Formula; Symmetry; Method; Theoretical smallest direct gap [eV]
tetragonal Sc2GaInN4; P-42m, #111; WC; 1.877